interstitial N at the (211) twin boundary in C11b MoSi₂, lowest-energy site, one solute atom per 0.85 nm²
functional: r2SCAN
minimum N-Si distance from the solute: 1.81 Å
minimum N-Mo distance from the solute: 2.11 Å
QTAIM charge of the N solute: -2.24 e
N solute Voronoi volume: 9.7 Å^3

interstitial N at the coincidence interface of Si-terminated CoSi2(111) with N-terminated wurtzite AlN(000-1), most stable site, one solute atom per 1.10 nm², matched at 9:13 surface cells, rotated by 13.9°, AlN strained by 0.7% and 0.7%
functional: r2SCAN
remark: an idealized interface, with no sites tried inside the AlN
minimum N-Si distance from the solute: 1.76 Å
minimum N-Co distance from the solute: 2.00 Å
QTAIM charge of the N solute: -1.99 e
N solute Voronoi volume: 10.3 Å^3

interstitial N at the coincidence interface of tetragonal MoSi2(110) with Si-terminated 3C-SiC(111), most stable site, one solute atom per 0.71 nm², matched at 4:9 surface cells, rotated by 0.1°, SiC strained by -2% and -2.3%
functional: r2SCAN
remark: an idealized interface, with no sites tried inside the SiC
minimum N-Si distance from the solute: 1.77 Å
QTAIM charge of the N solute: -2.29 e
N solute Voronoi volume: 10.4 Å^3